{"compound": "Zr3C2Sn", "space_group": "P63/mmc", "method": "MS-PBEl", "density of states within about 0.4 eV of the Fermi level [states/eV per atom]": 0.264}
{"compound": "Cs2LiIrBr6", "space_group": "P-3m1", "system": "Se substituting for Br, 1 in 18", "method": "HSE06", "lattice constant a [Å]": 7.677, "lattice constant c [Å]": 6.537, "mean distance from the doped site to its 2 nearest neighbours [Å]": 2.524, "change in volume per atom [%]": 0.225}